DFT results

When FrLuSe2 (R-3m, #166) is calculated with r²SCAN, the formation energy is -1.91 eV per atom.